Computed values

r²SCAN run on spinel Ni3S4 finished: interband ε2 (3 eV) = 10, interband ε2 (5 eV) = 4.3
r²SCAN run on LaOsRhB2 (F222) finished: interband ε2 (0.5 eV) = 36, interband ε2 (0.75 eV) = 24, interband ε2 (1 eV) = 19, interband ε2 (1.25 eV) = 14, interband ε2 (1.5 eV) = 15, interband ε2 (2 eV) = 19
r²SCAN run on TiRh4Ga3 (P4/mmm) finished: interband ε2 (0.5 eV) = 33, interband ε2 (0.75 eV) = 17, interband ε2 (1 eV) = 20, interband ε2 (1.25 eV) = 16, interband ε2 (1.5 eV) = 12, interband ε2 (2 eV) = 18
r²SCAN run on Pd5CuSb (P4/mmm) finished: interband ε2 (0.5 eV) = 38, interband ε2 (0.75 eV) = 34, interband ε2 (1 eV) = 33, interband ε2 (1.25 eV) = 27, interband ε2 (1.5 eV) = 21, interband ε2 (2 eV) = 18
r²SCAN run on La2Zn3InGa4 (P-4m2) finished: interband ε2 (3 eV) = 19, interband ε2 (5 eV) = 7.9
r²SCAN run on NbSb2 (I4/mcm) finished: interband ε2 (3 eV) = 21, interband ε2 (5 eV) = 15
r²SCAN run on Tc2C (P63/mmc) finished: interband ε2 (0.5 eV) = 5.0, interband ε2 (0.75 eV) = 9.9, interband ε2 (1 eV) = 11, interband ε2 (1.25 eV) = 14, interband ε2 (1.5 eV) = 16, interband ε2 (2 eV) = 22
r²SCAN run on Y4NS3 (I4/mmm) finished: interband ε2 (3 eV) = 1.0, interband ε2 (5 eV) = 4.7
r²SCAN+rVV10 run on La2Ni2Te (P-6m2) finished: interband ε2 (0.5 eV) = 8.4, interband ε2 (0.75 eV) = 8.2, interband ε2 (1 eV) = 14, interband ε2 (1.25 eV) = 25, interband ε2 (1.5 eV) = 24, interband ε2 (2 eV) = 13
r²SCAN run on CaCu5 (P6/mmm) finished: interband ε2 (0.5 eV) = 33, interband ε2 (0.75 eV) = 20, interband ε2 (1 eV) = 23, interband ε2 (1.25 eV) = 22, interband ε2 (1.5 eV) = 13, interband ε2 (2 eV) = 9.8
r²SCAN run on Nb2Ni2In (P42/mnm) finished: interband ε2 (0.5 eV) = 78, interband ε2 (0.75 eV) = 54, interband ε2 (1 eV) = 52, interband ε2 (1.25 eV) = 41, interband ε2 (1.5 eV) = 32, interband ε2 (2 eV) = 29
r²SCAN+rVV10 run on La4GaTe2Se (P2/m) finished: interband ε2 (0.5 eV) = 18, interband ε2 (0.75 eV) = 23, interband ε2 (1 eV) = 18, interband ε2 (1.25 eV) = 14, interband ε2 (1.5 eV) = 8.7, interband ε2 (2 eV) = 6.8